Computed values

- low-density amorphous InGaZnO4 (4.75 g/cm³), O atom (bonded to 3 Ga; 2.65 Å from the defect) at an O vacancy holding two H (charge 0; as two H on metals; the missing O was bonded to 1 Ga and 2 Zn; nearest metals Ga at 1.8 Å, Zn at 2.0 Å, Zn at 2.8 Å, In at 2.9 Å and Ga at 3.7 Å): LAK on r2SCAN geometries (remark: such values missed their lab check; a learned potential made the glass) C_Q(¹⁷O) 4.27 MHz